Crystal; System; Functional; Remark; Adsorption energy, negative when adsorption is favourable [eV]
MeSH adsorbed on bare θ-TaN(0001), ending in Ta; associative (non-dissociative) adsorption at 1.12 nm⁻²; r2SCAN+rVV10; "this method missed its lab check; the surface is metastable, as it has a lower form; at best metastable, as a reacted form is lower in r2SCAN+rVV10"; -2.32
SiMe3Cl adsorbed on Si(100)-(2×1), with one OH and one H on each dimer, and every OH on the same side of the row; associative (non-dissociative) adsorption at 0.85 nm⁻²; RPBE-D3//r2SCAN+rVV10; not checked against measurements; -0.46
HNMe2 adsorbed on β-Si3N4(0001) with 6.0 OH and 6.0 NH per nm²; associative (non-dissociative) adsorption at 0.67 nm⁻²; r2SCAN+rVV10; "not checked against measurements; the surface is metastable, as it has a lower form"; -0.85
HfI4 adsorbed on α-cristobalite SiO2(101) with a mixed termination of 2.4 trimethylsiloxy and 2.4 OH nm⁻²; associative (non-dissociative) adsorption at 0.61 nm⁻²; RPBE-D3//r2SCAN+rVV10; "not checked against measurements; distant slab atoms move, so it may depend on the cell's size; one of several forms of this termination"; -0.56
H2 adsorbed on TiN(111), with a full layer of O in the places of the next N, and H on one O in three; coverage 1.08 per nm², intact; rev-vdW-DF2; "not checked against measurements; an idealized termination"; -0.08
AlCl3/C54-TiSi2(001) adsorption system with a bare substrate; associative (non-dissociative) adsorption at 0.64 nm⁻²; r2SCAN+rVV10; "not checked against measurements; the thin slab distorts; counts from the monomer, though the vapour can be largely dimers; the surface is metastable, as it has a lower form; at best metastable, as a reacted form is lower in r2SCAN+rVV10; a bond of the surface opens"; -3.02
HCl adsorbed on the clean TaC(100) surface; associative (non-dissociative) adsorption at 0.78 nm⁻²; r2SCAN+rVV10; "this method missed its lab check; at best metastable, as a reacted form is lower in r2SCAN+rVV10"; -0.37
adsorbed HfCl4 on a fluorinated wz-ZnO (10-10) surface carrying 11.9 F atoms per nm²; associative (non-dissociative) adsorption at 0.75 nm⁻²; r2SCAN+rVV10; "not checked against measurements; the surface is metastable, as it has a lower form; at best metastable, as a reacted form is lower in r2SCAN+rVV10; a bond of the surface opens"; -2.50